First-principles data

rev-vdW-DF2 predicts that a parallel bilayer of BN midway between Ab Bc and Ab Ca stacking (at 1 GPa vertical pressure, sites listed from the bottom up, capitals for anions) (remark: not checked against measurements; sensitive to the choice of valence shells) has an energy (enthalpy) relative to Ab Bc stacking of 5.46 meV per unit cell and a spacing of the atomic planes bounding the van der Waals gap of 3.233 Å.